Simulation summary

1. gaseous LaCl2(OtBu), name: (tert-butoxo)dichlorolanthanum: r2SCAN-D4//ωB97X-D3(BJ) (remark: not checked against measurements) vertical ionization energy 9.19 eV, adiabatic ionization energy 8.74 eV, vertical electron affinity 1.02 eV, adiabatic electron affinity 1.08 eV, anion vertical detachment energy 1.20 eV
2. wet-etch step in which aqueous NH2O⁻ breaks the SiF-Si bond at a Si(111)-like corner of the H-capped Si10 cage, 3 added explicit waters, c(etchant) = 1 mol/L, associative path instead of the lowest path located: LC-ωPBE-D3(BJ)/SMD//B3LYP-D4 (remark: this method missed its lab check; rough, as a constrained structure stands in for a saddle) Gibbs energy barrier at 25 °C (largest rise from the reactants or any minimum reached first) 55.6 kJ/mol
3. gaseous ZnCl2, name: zinc dichloride: binary-encounter-Bethe (BEB) theory on G0W0 levels//ωB97X-D3(BJ) (remark: not checked against measurements) electron-impact ionization rate coefficient (Maxwellian electrons, kT = 2 eV) 1.5e-16 m³/s, electron-impact ionization rate coefficient (Maxwellian electrons, kT = 3 eV) 1.5e-15 m³/s, electron-impact ionization rate coefficient (Maxwellian electrons, kT = 5 eV) 1.1e-14 m³/s, electron-impact ionization rate coefficient (Maxwellian electrons, kT = 10 eV) 6.3e-14 m³/s
4. surface step RuF5* + H* → RuF4* + HF* on the Al-terminated RuAl(100) surface carrying 14.9 preadsorbed H per nm², slab cell with a surface area of 1.07 nm²: rev-vdW-DF2 (remark: this method missed its lab check on clean surfaces' barriers; the layer rearranges into a higher form than its reference, and a lower one may exist; only an estimate, as no saddle converged) activation barrier from the separately adsorbed reactants 2.80 eV